DFT results

Within DFT (r2SCAN), Mn3Ni4Al [I4/mmm] is found to have a μ_Ni of 0.79 μ_B and a μ_Al of -0.05 μ_B.